First-principles data

DFT-r2SCAN predicts that the neutral point defect Cuᵢ in wolframite-type indium tantalate (24-atom cell) has a largest atomic shift in the host crystal of 0.212 Å.
DFT-PBE predicts that a (100) slab of LaMnFeGe₂ (I4̄m2, #119) (6.2 Å film) has a work function φ of 3.67 eV.
PBE+D3(BJ) gives the point defect Si_As in KNa₂AsO₄ (I4̄2m, #121) (1 in 4) a net spin magnetization integrated over the cell of 1 μ_B and a largest on-site spin moment of 0.265 μ_B.
DFT-HSE06 gives the (001) surface of CaCl2-type CaBr2 (Pnnm) (10.8 Å film) a calculated minimum direct band gap of 5.509 eV.
LAK predicts that a (100) slab of Li₃Cl₂I (I4/mmm, #139) (3.9 Å film) has an electron affinity (EA) of 1.77 eV.
DFT-PBEsol gives a (100) film of IrO2 (about 11 Å thick, with Se for the outermost O) a mean density of states in a window of roughly ±0.2 eV centred on EF of 0.678 states/eV per atom.
DFT-PBEsol predicts that the point defect Br_S (6-fold site) in a sheet of GeBi₂S₂Te₂ (1 in 8) has a substitutional energy of 0.36 eV.
DFT-PBE gives the neutral point defect V_N (site 7 of 8) in ordered Si₂.₅Ge₀.₅N₄ (Pm, #6) (42-atom cell) (remark: doubtful: the moment doesn't fit the electron count, so bands are partly filled on this k-mesh) a net spin magnetization integrated over the cell of 0.556 μ_B and a largest on-site spin moment of 0.037 μ_B.